formula; case; method; remark; Hirshfeld charge of the Al atom (in the second atomic layer) [e]; Hirshfeld charge of the Al atom (in the fourth atomic layer (between the dimer rows)) [e]; Hirshfeld charge of the Al atom (in the ninth atomic layer) [e]
H-saturated Si(001)-(2×1) surface; neutral Al atom on Si's site, A_cell = 2.36 nm²; r2SCAN+rVV10; a state is metallic, and so sensitive to the k-mesh; 0.06; 0.05; 0.05